With ωB97M-V/SMD//B3LYP-D4, we obtain for the aqueous scission of the zirconium–oxygen bond in Zr(OH)F2-OZr(OH)3 (a molecular model for ZrO2) by HF in the presence of H3O⁺ (extra explicit H2O: 3, etchant: 1 mol/L, preassociated, pathway: metal binds incoming ligand first) (remark: this method missed its lab check; the change with temperature is unreliable; the metal has fewer neighbors than in many solids, so may react far more easily than its film; the metal may hold too few waters; ωB97M-V's barriers on metals are below measured ones; forms with a further bridge, which can be much lower, were left out) a Gibbs energy barrier at 80 °C (largest rise from the reactants or any minimum reached first) of 55.9 kJ/mol and a log10 of the Eyring rate per bond in s⁻¹ (80 °C, 1 mol/L of preassociated etchant) of 4.6. Calculations on Be on Al's site in alpha-Al2O3 in R-3c (charge 0, spin 1/2, about C1 symmetry, nucleus: Al with 6 O at 1.85 to 1.97 Å, 3.35 Å from the atom with the most spin) with DD-PBE0 on HSE06 geometries yield a quadrupole coupling eQVzz/h of ²⁷Al of 1.85 MHz and a net spin on the atom (in its Voronoi cell) of 0.000 electrons. Calculations on hafnium oxide in Pca21, No. 29 (polar o-phase (b < c < a setting), uniaxial tensile stress along [001], lateral stresses relaxed) with r²SCAN yield a transverse strain (perpendicular to the load and to [100], at 1% tensile strain) of -0.3 %, a transverse strain (perpendicular to the load and to [100], at 2.5% tensile strain) of -0.7 %, a transverse strain (perpendicular to the load and to [100], at 5% tensile strain) of -1.4 %, a transverse strain (perpendicular to the load and to [100], at 7.5% tensile strain) of -2.3 %, a transverse strain (perpendicular to the load and to [100], at 8.8% tensile strain) of -2.8 % and a transverse strain (perpendicular to the load and to [100], at 9.1% tensile strain) of -3.0 %. With LDA, we obtain for a perovskite SrTiO3/CaTiO3 (110) superlattice (3 and 1 cation planes in turn, stress-free, space group Pnc2, pseudocubic axes a ≤ b, single domain at 0 K and fixed strain) (remark: the same calculation in r2SCAN+rVV10 missed its lab check; the cell is polar, so this may be a frozen ferroelectric's response; omits the quantum motion that keeps real SrTiO3 non-polar) a mean static permittivity of 201, a static permittivity normal to the layers of 272, a static permittivity along a of 249, a static permittivity along b of 249 and a static permittivity along c of 105. Calculations on an O atom (bonded to 3 Ga at 1.85 to 1.91 Å) (the lower in coupling of 2 such) in am-Ga2O3 (pristine structure from quench run 6) with r2SCAN with semicore states (remark: such values missed their lab check; a learned potential made the glass) yield a quadrupole coupling C_Q of ¹⁷O of 5.97 MHz. Calculations on polar orthorhombic (Pca21) HfO2 with La on 6.25% of the cation sites and compensating vacancies on 1.56% of the O sites, with the dopants filling adjacent cation planes in turn, normal to the polar phase's b axis (stress-free, Hf30La2O63 cell, uniform polarization reversal with oxygen crossing the cation planes, through Pbcm) with r2SCAN+rVV10 yield a volume per cation site (at the transition state) of 33.09 Å³ and a calculated band gap (at the transition state) of 3.77 eV. Calculations on an ordered monolayer of the carboxylic acid C13H10O2 (R-COOH → RCOO* + ½ H2, R = biphenyl-4-yl) on (111) face of bare aluminum (1-molecule cell, 3.63 molecules/nm²) with rev-vdW-DF2 (remark: this kind of calculation missed its lab check) yield a monolayer thickness (from the uncoated surface's top atom to the molecules', not counting H) of 9.3 Å. With LAK on r2SCAN geometries, we obtain for an In atom (bonded to 5 O; 2.85 Å from the defect) at interstitial H (charge +1; as a hydroxyl; nearest metals Ga at 2.6 Å, In at 2.7 Å, In at 2.8 Å, In at 2.9 Å and Zn at 3.3 Å) in amorphous In-Ga-Zn oxide (In:Ga:Zn = 5:1:6) (remark: such values missed their lab check, which had only other elements; a learned potential made the glass) a quadrupole coupling C_Q of ¹¹⁵In of 125 MHz.